formula & space group & case & method & WF [eV] \\
\hline
Mo₃W & Fm3̄m, No. 225 & (311) facet & r2SCAN meta-GGA & 3.91 \\
α-molybdenum digermanide & - & (101) facet & RPBE & 4.32 \\
BaSn3 & P63/mmc & (0001) surface & r2SCAN meta-GGA & 3.51 \\
CRh₃Th & Pm3̄m, No. 221 & (111) facet & r2SCAN+rVV10 & 3.98 \\